compound; space group; case; method; ionization potential [eV]
silver hexacyanocobaltate(0001); No. 162; terminated by a half layer of Ag, with 3 N beneath, from the bulk band edges; r2SCAN meta-GGA; 6.78
double perovskite La2ZnIrO6(1 1 -3); -; O-terminated, with 3 O beneath, from the bulk band edges; r2SCAN meta-GGA; 4.52
B-tantalum pentoxide(0 0 1); -; O-terminated, with O beneath, from the bulk band edges; r2SCAN meta-GGA; 8.26
C16H16I2O14Zn2(1 0 -1); No. 5; terminated by O (out of HO), with O (out of HO), 2 H, C (out of COI), OI (out of COI), H (out of HO), H (out of HO) and CH beneath, from the bulk band edges; r2SCAN+rVV10; 6.96
BST50(1 1 0); No. 107; Ti2O4-terminated, with BaSrO2 beneath, from the bulk band edges; HSE06 hybrid DFT; 7.25
hafnium disulfide(0 0 1); No. 11; S-terminated, with Hf beneath, from the bulk band edges; r2SCAN meta-GGA; 6.90
La6RhGe2S14(0 1 0); No. 1; S-terminated, with S and La beneath, from the bulk band edges; HSE06 hybrid DFT; 5.24
silver aluminum telluride(1 1 0); No. 122; Te-terminated, with AgAl beneath, from the bulk band edges; HSE06 hybrid DFT; 5.66
Ti3SnO8(1 0 0); No. 3; terminated by 2 O, with 2 Ti beneath, from the bulk band edges; HSE06 hybrid DFT; 8.98
ordered Mg0.5Zn0.5O(0 1 0); No. 33; MgZnO2-terminated, with MgZnO2, pattern: 2 of 2 that end so beneath, from the bulk band edges; r2SCAN meta-GGA; 6.11
Cs2ZnBr4; Pnma; (100) surface, ending in Cs over 2 Br, Br, Zn and Cs, from the bulk band edges; r2SCAN+rVV10; 6.60
ThPtSn(1 1 1); No. 216; Th-terminated, with Pt beneath, from the bulk band edges; HSE06 hybrid DFT; 2.80
Ti2FeNiSb2; R3m; (01-12) surface, ending in 2 Ti over FeNi, from the bulk band edges; HSE06 hybrid DFT; 4.27
quartz-type aluminum arsenate(01-12); -; O-terminated, with O beneath, from the bulk band edges; r2SCAN meta-GGA; 8.51
BeZnGe2As4; I-4; (001) surface, ending in half a plane of As over BeGe, from the bulk band edges; HSE06 hybrid DFT; 5.46
Sr2CuF6(1 0 0); No. 64; terminated by a half layer of Cu, with 2 F beneath, from the bulk band edges; HSE06 hybrid DFT; 9.43
Cu2CdSnTe3S(1 1 -1); No. 8; terminated by a half layer of Cd, with Te beneath, from the bulk band edges; HSE06 hybrid DFT; 4.67
SrCaO2; R-3m; (10-14) surface, ending in SrCaO2 over SrCaO2, from the bulk band edges; r2SCAN meta-GGA; 4.09
Zn3BeO4(1 1 0); No. 31; BeO-terminated, with ZnO beneath, from the bulk band edges; HSE06 hybrid DFT; 7.41
aluminum selenate(01-12); No. 148; terminated by a half layer of O, with a half layer of O and O beneath, from the bulk band edges; r2SCAN meta-GGA; 9.54
hexagonal chromium disilicide(10-11); -; terminated by a half layer of Si, with Si beneath, from the bulk band edges; r2SCAN meta-GGA; 4.78
barium calcium carbonate(10-10); No. 150; O-terminated, with O and Ca beneath, from the bulk band edges; HSE06 hybrid DFT; 7.46
lithium scandium tetrafluoride(1 0 1); No. 88; F-terminated, with Li beneath, from the bulk band edges; r2SCAN meta-GGA; 9.66
RuSi4P4; P1; (101) surface, ending in half a plane of P over Si, from the bulk band edges; HSE06 hybrid DFT; 5.31